{"formula": "NbHo₃O₇", "sg": "P1̄", "xc": "r2SCAN meta-GGA", "remark": "4f levels left out", "energy above hull (E_hull) [meV atom⁻¹]": 14, "mass density [g/cc]": 8.10}